Computed values

H-covered diamond(111), neutral P atom on C's site, in-plane supercell area of 0.88 nm² by rev-vdW-DF2//r2SCAN+rVV10 (remark: r2SCAN+rVV10 missed its lab check; a carrier lies partly on the slab's underside; a state is metallic, and so sensitive to the k-mesh) → segregation energy from the eighth atomic layer to the top atomic layer (negative if favourable) -1.78 eV, segregation energy from the eighth atomic layer to the second atomic layer (negative if favourable) -0.92 eV, segregation energy from the eighth atomic layer to the third atomic layer (negative if favourable) -0.28 eV, segregation energy from the eighth atomic layer to the fourth atomic layer (negative if favourable) -0.11 eV, segregation energy from the eighth atomic layer to the top atomic layer, with that site's H gone to the gas as ½ H2 (negative if favourable) -3.73 eV